Computed values

compound; theory; longitudinal speed of sound [km/s]; transverse speed of sound [km/s]; Debye temperature [K]; experiment
zinc-blende InP; BLYP; 4.53; 2.63; 284; longitudinal speed of sound = 4.99 km/s, transverse speed of sound = 3.1 km/s (zincblende, 300 K), Debye temperature = 321 K (zincblende, 0 K)